Computed values

When SrHgCd [P-6m2] is calculated with DFT-r2SCAN, the reflectance (450 nm) is 57 %, the reflectance (550 nm) is 60 %, the reflectance (633 nm) is 65 % and the reflectance (650 nm) is 67 %.

When CaPt2Ge [Cmcm] is calculated with DFT-r2SCAN, the energy of formation is -0.8 eV/atom.

When Hf3MoMn8 [P1] is calculated with DFT-r2SCAN, the shear modulus is 91.1 GPa, the Young's modulus is 205 GPa, the Poisson ratio is 0.12, the density is 9.73 g/cm³, the hydrostatic bulk modulus is 90.6 GPa and the universal anisotropy index is 0.04.

When CsK2As [Fm-3m] is calculated with r²SCAN+rVV10, the energy above hull is 0.0 meV/atom, the cohesive energy is 1.90 eV/atom and the density is 3.47 g/cm³.

We ran DFT-r2SCAN on ZrGa [I41/amd] and found that its electrons per atom (filled shells, Zr 4d) is 3.0, its band centre from the Fermi level (filled shells, Zr 4d) is -1.49 eV, its electrons per atom (filled shells, Ga 4s) is 1.0, its band centre from the Fermi level (filled shells, Ga 4s) is -6.60 eV, its electrons per atom (filled shells, Ga 4p) is 2.4 and its band centre from the Fermi level (filled shells, Ga 4p) is -2.33 eV.

We ran r²SCAN+U on YPuO4 [P4/mmm] and found that its energy above hull is 41 meV/atom and its density is 8.78 g/cm³.

We ran r²SCAN+rVV10 on Rb2PrSmSe4 [P2/m] and found that its hole mass (along a) is 0.54 m_e, its hole mass (along b) is 0.55 m_e and its hole mass (normal to the ab plane) is 3.0 m_e.

We ran r²SCAN+rVV10 on K2UOS3 [Immm] and found that its field gradient Vzz (K) is 0.51 ×10²¹ V/m², its field gradient's asymmetry (K) is 0.49, its quadrupole coupling size (K) is 0.749 MHz, its highest NQR line (K) is 0.389 MHz, its field gradient Vzz (U) is -27.7 ×10²¹ V/m² and its field gradient's asymmetry (U) is 0.78.

When Cs3KAs2O5 [Cm] is calculated with r²SCAN shifted to the HSE06 gap, the refractive index at 589 nm (at 34° from a) is 1.74, the refractive index at 589 nm (along b) is 1.78 and the refractive index at 589 nm (at 42° from c) is 1.86.

When K3LuIr2O9 [P63/mmc] is calculated with DFT-r2SCAN, the energy of formation is -1.7 eV/atom.

We ran DFT-r2SCAN on Zr2FeCo [P4/mmm] and found that its energy of formation is -0.2 eV/atom.

We ran r²SCAN+rVV10 on Cs2GeCl6 [Fm-3m] and found that its shear modulus is 8.3 GPa, its Young's modulus is 21.2 GPa, its Poisson ratio is 0.27, its density is 3.50 g/cm³, its hydrostatic bulk modulus is 15.6 GPa and its universal anisotropy index is 0.44. Experimentally, Cs2GeCl6 (Fm-3m) has a density of 3.45 g/cm³ ((NH4)2PtCl6 type, single crystal).

We ran r²SCAN+rVV10 on Sc(HCO2)3 [R-3c] and found that its electron density of states mass is 5.9 m_e, its effective density of conduction states at 300 K is 3.6e+20 per cm³, its distance to the next conduction band is 0.00 eV, its hole mass is 3.0 m_e, its hole density of states mass is 8.2 m_e and its effective density of valence states at 300 K is 5.9e+20 per cm³.

We ran r²SCAN+rVV10 on boyleite (ZnSO4·4H2O) and found that its hole mass (at 4° from the normal to the ab plane) is 10 m_e, its hole mass (at 4° from a) is 21 m_e and its hole mass (along b) is 24 m_e.

We ran DFT-r2SCAN on Ti2CoRh [P4/mmm] and found that its resistivity times mean free path along worst axis is 26.9 ×10⁻¹⁶ Ω m².

We ran DFT-HSE06 on Na2Sr3NpS6 [C2/m] and found that its computed band gap is 2.9 eV.